Sr3Nb2O8 (R-3m)
functional: r²SCAN
m_e*: 0.45 mₑ

CaTi2WO8 (C2/m)
functional: HISS
remark: doubtful
m_e*: 1.18 mₑ

MgZnSi2Sb2As2 (C2)
functional: GGA-PBEsol
remark: doubtful
m_e*: 0.07 mₑ

SbSe2 (C2/m)
functional: r2SCAN+D3(BJ)
m_e*: 0.24 mₑ

InSbS (Cm)
functional: r²SCAN
m_e*: 0.21 mₑ

Ca2Ga2O5 (Ima2)
functional: N12
m_e*: 0.33 mₑ

Te2Se (P63mc)
functional: TASK
m_e*: 0.16 mₑ

CdSnO3 (R3c)
functional: GAM
m_e*: 0.18 mₑ

Mg4Zn4SeTe7 (Pmm2)
functional: r2SCAN+D3(BJ)-ATM
m_e*: 0.19 mₑ

Be2C (Fm-3m)
functional: GGA-PBEsol
m_e*: 0.30 mₑ

InAl3BAs5 (R3m)
functional: HISS
m_e*: 0.13 mₑ

Sn2PtSe2S4 (Cm)
functional: HSE06+D3
m_e*: 0.40 mₑ

Ba2HfZrF12 (C222)
functional: SCAN+rVV10
remark: doubtful
m_e*: 8.64 mₑ

HfZr2TiS2O6 (C2)
functional: r²SCAN
remark: doubtful
m_e*: 5.31 mₑ

Lu2MoO6 (I-42m)
functional: GGA-PBEsol
m_e*: 2.48 mₑ

FeAsO4 (Pmn21)
functional: GGA-PBEsol
remark: not the ground state; doubtful: the gap is so narrow that the bands may be inverted
m_e*: 2.62 mₑ

SrS3 (P-421m)
functional: mBEEF
m_e*: 0.67 mₑ

NbSe2Cl2 (P-1), two-dimensional structure, layer number N = 1
functional: HSE12
m_e*: 1.32 mₑ

Cs4Pb2Cl4I3Br (Amm2)
functional: GGA-PBEsol
m_e*: 0.31 mₑ

FrPbCO3F (P-6m2)
functional: r2SCAN+rVV10
m_e*: 0.53 mₑ

ordered HfS0.5Se1.5 (P2/m), two-dimensional structure, 2-layer stack
functional: r2SCAN+D3(BJ)
m_e*: 0.38 mₑ

AlAsSiS (P3m1), two-dimensional structure, 3-layer stack
functional: r2SCAN+D3(BJ)
m_e*: 0.69 mₑ

FrRb2TaTe4 (I-42m)
functional: HISS
m_e*: 0.78 mₑ

As3SeS2Cl3 (R3)
functional: r2SCAN+D3(BJ)
m_e*: 0.42 mₑ